Relaxed structures from a DFT study of interstitial H near the interface of SiO2 on the polar faces of 4H-SiC (model 3)

They can include metastable forms and reference structures, such as a clean host or a free molecule. Learned potentials proposed many of the starting structures, and made any amorphous part.

A periodic cell (C182H17O124Si238, charge +1), relaxed in HSE06:
561
Lattice="10.6704 11.089 0 -11.524 11.089 0 -0.2774 0.1456 26.3739" pbc="T T T"
C 4.122 4.49 0.598
C 3.274 7.484 0.585
C 3.687 15.581 0.613
C 2.846 18.57 0.592
C -0.972 3.011 0.735
C 1.151 5.216 0.742
C -5.591 9.642 0.689
C 5.505 9.648 0.684
C -3.493 11.875 0.682
C 7.604 11.878 0.676
C -6.496 12.612 0.706
C 4.598 12.615 0.709
C -1.397 14.1 0.74
C -4.39 14.853 0.68
C 6.7 14.852 0.684
C 0.036 0.053 0.753
C 1.955 2.18 0.75
C -1.809 5.965 0.793
C -4.791 6.707 0.771
C 6.311 6.71 0.765
C 0.331 8.171 0.797
C -2.587 8.977 0.822
C 8.51 8.978 0.819
C -8.687 10.41 0.837
C 2.409 10.414 0.838
C -0.391 11.141 0.759
C 1.527 13.271 0.757
C 0.724 16.308 0.754
C -2.23 17.055 0.799
C -0.095 19.26 0.798
Si 2.868 5.734 1.242
Si -7.812 13.837 1.235
Si 3.283 13.84 1.244
Si 0.723 3.493 1.337
Si -2.257 4.239 1.321
Si -6.091 7.939 1.307
Si 5.011 7.942 1.297
Si -6.912 10.882 1.286
Si 4.186 10.886 1.285
Si -1.756 12.352 1.282
Si 9.342 12.351 1.278
Si -4.789 13.115 1.312
Si 6.307 13.115 1.313
Si 0.296 14.586 1.346
Si -2.678 15.331 1.326
Si -5.677 16.069 1.3
Si 5.413 16.068 1.308
Si 2.435 16.828 1.271
Si -0.113 6.45 1.354
Si -3.075 7.203 1.351
Si 2.03 8.66 1.363
Si -0.871 9.445 1.412
Si -3.925 10.181 1.373
Si 7.175 10.183 1.368
Si -0.534 17.544 1.373
Si -3.496 18.293 1.351
Si 1.601 19.745 1.375
Si -1.297 20.533 1.41
Si -9.901 11.63 1.624
Si 1.196 11.634 1.627
C 0.744 3.495 3.231
C -2.249 4.234 3.217
C 2.896 5.715 3.159
C -0.1 6.449 3.245
C -3.084 7.212 3.237
C -6.091 7.94 3.204
C 5.009 7.941 3.198
C -3.932 10.16 3.245
C 7.165 10.162 3.241
C -6.931 10.887 3.201
C 4.166 10.887 3.201
C -1.796 12.362 3.206
C 9.3 12.363 3.203
C -4.799 13.11 3.202
C 6.297 13.109 3.202
C -7.804 13.848 3.166
C 3.292 13.849 3.171
C 0.318 14.586 3.237
C -2.672 15.324 3.22
C -5.667 16.068 3.194
C 5.427 16.067 3.198
C 2.455 16.818 3.182
C -3.509 18.304 3.235
C 2.043 8.658 3.26
C -0.919 9.421 3.294
C -0.526 17.547 3.256
C 1.612 19.754 3.263
C -1.348 20.514 3.287
C -9.911 11.63 3.414
C 1.188 11.631 3.419
Si 2.455 3.994 3.817
Si -3.529 5.471 3.837
Si 4.588 6.216 3.82
Si 1.624 6.915 3.78
Si -4.38 8.431 3.85
Si 6.726 8.432 3.846
Si -5.226 11.386 3.847
Si 5.874 11.387 3.846
Si -3.088 13.597 3.838
Si 8.008 13.593 3.835
Si -6.089 14.343 3.816
Si 5.006 14.344 3.821
Si 2.028 15.091 3.831
Si -3.949 16.563 3.836
Si 4.152 17.304 3.834
Si 0.308 1.787 3.905
Si -0.541 4.724 3.851
Si -1.378 7.69 3.873
Si -7.358 9.168 3.862
Si 3.748 9.17 3.852
Si 0.77 9.889 3.939
Si 8.879 10.65 3.873
Si -2.221 10.651 3.875
Si -8.182 12.135 3.884
Si 2.918 12.14 3.888
Si -0.12 12.883 3.909
Si -0.962 15.825 3.862
Si 1.181 18.032 3.872
Si -1.798 18.784 3.88
Si 0.34 20.972 3.946
H 0.848 7.801 5.546
C 2.447 4.027 5.727
C -0.542 4.711 5.749
C -3.525 5.473 5.733
C 4.567 6.23 5.722
C 1.562 6.971 5.721
C -4.379 8.428 5.742
C 6.724 8.428 5.74
C -5.224 11.384 5.739
C 5.878 11.385 5.739
C -3.09 13.6 5.735
C 8.005 13.594 5.733
C -6.088 14.35 5.716
C 5.013 14.345 5.72
C 2.032 15.091 5.733
C -3.955 16.567 5.731
C 4.156 17.307 5.729
C 0.319 1.784 5.784
C -1.374 7.682 5.775
C -7.36 9.177 5.756
C 3.765 9.184 5.753
C 0.774 9.894 5.826
C -2.226 10.643 5.766
C 8.869 10.646 5.763
C -8.199 12.143 5.77
C 2.902 12.136 5.773
C -0.109 12.877 5.787
C -0.956 15.829 5.755
C 1.183 18.041 5.763
C -1.805 18.784 5.769
C 0.334 20.989 5.818
Si -4.803 13.112 6.348
Si 6.294 13.112 6.349
Si -5.663 16.073 6.347
Si 5.432 16.073 6.349
Si 0.752 3.501 6.388
Si -2.255 4.228 6.358
Si 2.903 5.716 6.39
Si -0.179 6.39 6.431
Si -3.104 7.198 6.369
Si -6.088 7.937 6.371
Si 5.03 7.94 6.375
Si -0.96 9.417 6.425
Si -3.944 10.148 6.371
Si 7.16 10.149 6.37
Si -6.928 10.897 6.382
Si 4.185 10.915 6.387
Si -9.914 11.639 6.404
Si 1.184 11.657 6.409
Si -1.814 12.374 6.385
Si 9.284 12.37 6.383
Si -7.785 13.869 6.367
Si 3.312 13.869 6.37
Si 0.328 14.607 6.386
Si -2.664 15.332 6.355
Si 2.458 16.812 6.376
Si -0.523 17.554 6.388
Si -3.513 18.289 6.366
Si 1.613 19.758 6.41
Si -1.38 20.503 6.412
Si 2.12 8.769 6.473
C -2.229 4.246 8.236
C -3.086 7.203 8.249
C -4.806 13.109 8.227
C 6.293 13.107 8.229
C -7.795 13.867 8.244
C 3.305 13.863 8.249
C -2.655 15.338 8.234
C -5.667 16.078 8.229
C 5.433 16.075 8.233
C -3.51 18.292 8.247
C 0.759 3.513 8.271
C 2.87 5.738 8.257
C -0.094 6.468 8.287
C -6.09 7.935 8.257
C 5.011 7.935 8.258
C 2.042 8.678 8.316
C -0.952 9.419 8.305
C -3.941 10.14 8.255
C 7.157 10.14 8.255
C -6.937 10.894 8.261
C 4.164 10.894 8.264
C -9.92 11.643 8.295
C 1.178 11.645 8.298
C -1.809 12.369 8.256
C 9.289 12.368 8.255
C 0.333 14.604 8.272
C 2.454 16.814 8.264
C -0.517 17.565 8.276
C 1.608 19.764 8.297
C -1.379 20.509 8.3
Si -4.369 14.843 8.83
Si 6.724 14.841 8.834
Si 2.039 2.28 8.919
Si -0.955 3 8.874
Si 4.152 4.489 8.883
Si 1.176 5.231 8.921
Si -1.813 5.974 8.89
Si -4.795 6.713 8.866
Si 6.313 6.713 8.866
Si 3.318 7.441 8.935
Si -2.659 8.916 8.923
Si -5.655 9.658 8.882
Si 5.449 9.661 8.886
Si -8.64 10.401 8.916
Si 2.462 10.42 8.932
Si 10.562 11.145 8.93
Si -0.537 11.151 8.934
Si -3.518 11.872 8.859
Si 7.581 11.871 8.86
Si -6.523 12.627 8.868
Si 4.577 12.631 8.873
Si 1.613 13.378 8.921
Si -1.379 14.094 8.872
Si 3.723 15.58 8.888
Si 0.753 16.33 8.912
Si -2.223 17.069 8.878
Si 2.878 18.528 8.922
Si -0.097 19.285 8.945
Si -3.079 20.004 8.919
Si 0.323 8.198 8.952
C -0.95 2.993 10.748
C -3.937 3.756 10.693
C -4.781 6.717 10.739
C -3.523 11.859 10.727
C 7.575 11.859 10.728
C -6.534 12.627 10.747
C -1.377 14.082 10.747
C -4.365 14.846 10.689
C -5.207 17.806 10.738
C -0.116 0.067 10.836
C 4.14 4.494 10.771
C 1.175 5.244 10.809
C -1.781 5.984 10.764
C 3.298 7.434 10.832
C -2.643 8.905 10.83
C -5.657 9.651 10.764
C 5.441 9.651 10.765
C -8.643 10.408 10.806
C 2.454 10.41 10.814
C -0.543 11.156 10.838
C 4.565 12.626 10.751
C -9.481 13.38 10.822
C 1.617 13.381 10.824
C 3.716 15.58 10.777
C 0.748 16.333 10.808
C -2.206 17.074 10.759
C 2.87 18.523 10.828
C -3.069 19.994 10.828
C 0.337 8.211 10.861
C -0.091 19.301 10.861
Si -2.22 4.246 11.306
Si -5.226 4.987 11.299
Si -4.805 13.112 11.273
Si 6.294 13.111 11.276
Si -2.645 15.338 11.301
Si -5.652 16.077 11.295
Si 0.736 3.516 11.409
Si -3.078 7.16 11.435
Si -6.077 7.92 11.385
Si 5.026 7.921 11.388
Si -3.946 10.14 11.382
Si 7.155 10.139 11.382
Si -6.928 10.894 11.386
Si 4.173 10.895 11.392
Si -9.919 11.65 11.434
Si 1.176 11.655 11.439
Si -1.861 12.385 11.424
Si 9.238 12.382 11.424
Si 0.309 14.609 11.407
Si -3.5 18.249 11.431
Si 2.87 5.704 11.477
Si -0.089 6.48 11.464
Si -9.049 8.7 11.49
Si 2.049 8.701 11.495
Si -0.951 9.441 11.514
Si -7.765 13.87 11.464
Si 3.332 13.872 11.468
Si 2.443 16.794 11.474
Si -0.514 17.57 11.46
Si -1.375 20.529 11.512
C -2.19 4.26 13.123
C -5.243 4.993 13.11
C -4.81 13.091 13.078
C 6.288 13.09 13.082
C -2.617 15.35 13.119
C -5.671 16.082 13.106
C 0.707 3.527 13.284
C -6.07 7.885 13.255
C 5.028 7.886 13.256
C -3.958 10.114 13.252
C 7.14 10.114 13.252
C -6.906 10.89 13.267
C 4.191 10.889 13.27
C -9.919 11.687 13.313
C 1.178 11.687 13.316
C -1.917 12.397 13.345
C 9.181 12.397 13.345
C 0.279 14.616 13.284
C 2.863 5.683 13.428
C -0.062 6.495 13.377
C -3.071 7.111 13.354
C -9.015 8.731 13.421
C 2.082 8.73 13.423
C -7.729 13.878 13.439
C 3.368 13.878 13.442
C 2.436 16.772 13.429
C -0.489 17.584 13.376
C -3.497 18.199 13.352
C -0.943 9.467 13.469
C -1.37 20.556 13.468
Si 0.237 1.804 13.833
Si -2.817 2.661 13.847
Si -4.358 8.356 13.833
Si 6.742 8.356 13.832
Si -5.199 11.429 13.764
Si 5.899 11.428 13.765
Si -0.191 12.895 13.834
Si -3.245 13.752 13.844
Si -0.586 4.768 13.884
Si -3.563 5.269 13.867
Si 4.633 6.144 13.854
Si -8.164 12.119 13.91
Si 2.933 12.121 13.913
Si -5.876 14.396 13.873
Si 5.222 14.397 13.875
Si -1.014 15.858 13.881
Si -3.99 16.358 13.863
Si 4.205 17.233 13.856
Si 2.387 3.919 14.032
Si 1.65 7.005 14.032
Si -1.385 7.691 14.006
Si -7.24 9.168 13.955
Si 3.859 9.167 13.957
Si -2.322 10.668 13.989
Si 8.777 10.667 13.989
Si 1.959 15.01 14.033
Si 1.223 18.095 14.031
Si -1.811 18.779 14.005
Si -10.29 10.002 14.06
Si 0.806 10.004 14.063
C -3.936 3.736 15.087
C -4.364 14.826 15.084
O 0.087 1.88 15.442
O -5.065 11.655 15.376
O 6.028 11.651 15.377
O -0.341 12.967 15.443
O -0.892 4.843 15.511
O -6.24 5.936 15.463
O 4.856 5.937 15.461
H -1.402 7.662 15.487
O -4.388 8.252 15.455
O 6.711 8.252 15.454
O -8.104 11.938 15.53
O 2.993 11.938 15.533
O -1.324 15.93 15.509
H -1.832 18.751 15.486
O -6.862 9.147 15.582
O 4.236 9.144 15.583
O -2.638 10.679 15.62
O 8.459 10.681 15.62
O 2.047 3.642 15.659
O 1.771 7.209 15.665
O -10.085 10.257 15.702
O 1.013 10.256 15.704
O 1.618 14.73 15.66
O 1.346 18.3 15.665
H -3.934 3.73 16.172
H -4.361 14.821 16.168
Si -3.983 11.102 16.442
Si 7.113 11.102 16.441
Si 1.01 2.658 16.507
Si -5.542 8.743 16.478
Si 5.557 8.742 16.479
Si 0.581 13.748 16.508
Si -9.129 11.267 16.585
Si 1.967 11.268 16.588
Si -0.583 4.895 17.097
Si 4.713 6.045 17.058
Si -1.014 15.985 17.094
Si 4.284 17.134 17.06
Si 1.865 6.768 17.221
Si 1.437 17.856 17.221
O -4.794 9.949 17.259
O 6.305 9.948 17.261
O -9.823 12.548 17.321
O 1.272 12.548 17.322
O 0.004 3.441 17.499
O 0.592 5.882 17.487
O 3.178 5.884 17.472
O -5.881 7.53 17.487
O 5.221 7.529 17.488
O -3.604 12.28 17.458
O 7.485 12.285 17.454
O -0.426 14.531 17.498
O 0.161 16.972 17.482
O 2.749 16.971 17.472
O -8.385 10.542 17.806
O 2.715 10.545 17.808
O -6.019 15.945 17.783
O 5.078 15.947 17.788
O -1.764 5.501 18.028
O -2.196 16.593 18.022
O 1.831 7.857 18.413
O 1.403 18.942 18.416
Si 7.181 12.75 18.948
Si -3.913 12.75 18.95
O -4.484 14.259 18.984
O 6.617 14.261 18.989
Si -5.791 15.185 19.188
Si 5.31 15.189 19.194
Si -1.468 6.283 19.445
O -0.576 7.653 19.425
Si -8.515 10.538 19.42
Si 2.589 10.539 19.422
Si -1.895 17.368 19.443
O -1.006 18.739 19.428
O -7.047 14.261 19.619
O 4.054 14.266 19.629
Si 0.92 8.225 19.715
O -4.984 11.768 19.678
O 6.108 11.77 19.676
Si 0.492 19.31 19.718
O -9.934 9.831 19.834
O 1.169 9.833 19.834
O -2.522 12.691 19.777
O 8.576 12.675 19.767
O -7.263 9.626 19.913
O 3.841 9.622 19.91
O -2.917 6.709 19.993
O -3.343 17.785 20.003
O -8.458 12.033 20.055
O 2.648 12.033 20.059
O -5.088 5.218 20.324
O -5.522 16.302 20.32
O -0.695 5.192 20.374
O -1.114 16.269 20.358
O -5.225 7.869 20.502
O 5.878 7.861 20.514
Si -7.671 13.272 20.75
Si -4.317 6.563 20.771
Si 3.431 13.273 20.758
Si -4.744 17.639 20.779
Si -6.318 8.94 21.03
Si 4.783 8.938 21.031
O 1.37 7.629 21.164
O 0.943 18.717 21.168
Si -5.239 11.691 21.287
Si 5.861 11.69 21.286
Si -2.467 12.775 21.382
Si 8.64 12.753 21.372
O -5.507 10.161 21.738
O 5.594 10.16 21.736
O -6.493 12.63 21.658
O 4.61 12.631 21.664
O -8.589 14.148 21.743
O -1.64 3.152 21.806
Si -0.736 4.48 21.821
O 2.512 14.144 21.753
O -2.094 14.269 21.819
Si -1.162 15.579 21.814
O -7.279 8.14 22.043
O 3.817 8.145 22.044
O -1.402 11.744 22.012
O 9.696 11.712 22
O -3.918 12.328 21.973
O 7.186 12.322 21.967
O 2.807 5.709 22.093
O 2.375 16.792 22.096
O -3.974 6.393 22.349
Si 2.479 7.285 22.291
Si 2.052 18.369 22.295
O 0.709 4.154 22.432
O 0.279 15.23 22.425
O -4.405 17.453 22.356
Si 2.308 4.261 22.612
Si 1.876 15.345 22.617
O -1.47 5.499 22.813
O -1.872 16.635 22.788
O -2.341 9.639 23.28
O 8.773 9.609 23.276
Si -2.852 5.994 23.427
Si 9.507 11.042 23.448
Si -3.267 17.068 23.424
Si -1.595 11.065 23.455
O 2.031 7.601 23.856
O 1.609 18.682 23.861
O -11.22 11.039 24.122
O -0.127 11.042 24.127
O 2.717 4.191 24.196
O 2.272 15.279 24.204
O -2.412 7.276 24.29
O -2.878 18.345 24.314
Si -3.019 8.735 24.435
Si -3.453 19.818 24.434
O -3.39 4.954 24.512
O 6.464 8.644 24.536
O -2.498 11.917 24.481
O 8.595 11.889 24.468
O -3.75 15.979 24.489
O -4.623 8.615 24.553
O -6.239 15.222 24.613
O 4.829 15.171 24.631
O -7.118 9.093 24.7
O 3.969 9.113 24.697
O -5.133 11.092 24.686
O 5.944 11.125 24.687
O -4.397 13.506 24.68
O 6.757 13.535 24.673
O 4.083 6.404 24.768
O 3.659 17.477 24.774
Si 3.178 7.732 25.044
Si 3.921 4.82 25.1
Si -7.917 7.718 25.053
Si 3.48 15.895 25.114
Si -5.701 9.663 25.208
Si 5.389 9.687 25.2
Si -3.934 12.074 25.202
Si 7.168 12.085 25.195
Si -4.763 14.961 25.198
Si 6.319 14.966 25.204
Si -10.701 11.484 25.572
Si 0.394 11.488 25.576
O 1.364 1.966 25.727
O 0.936 13.056 25.734
O -2.533 9.407 25.815
O 8.559 9.404 25.811
O -9.353 10.555 25.804
O 1.741 10.556 25.807
H -1.216 3.179 26.012
H 0.816 5.347 26.018
H 6.053 6.86 26.045
H -6.765 12.739 25.982
H 4.326 12.744 25.984
H -1.639 14.268 26.016
H 0.392 16.445 26.03
H -2.065 6.13 26.077
H -5.048 6.854 26.051
H 0.05 8.334 26.074
H -2.477 17.22 26.084
H -0.374 19.416 26.075
